First-principles data

Within r2SCAN+rVV10, a (11-20) slab of trigonal B24SbAs23 (P31m) is found to have a specific surface energy of 1.42 J m-2. orthorhombic copper beryllium gallium telluride (CuBe2GaTe4) (Pmn2_1) was studied in r2SCAN+rVV10, where its modulus of rigidity (G) equals 34 GPa and its E-modulus equals 87 GPa.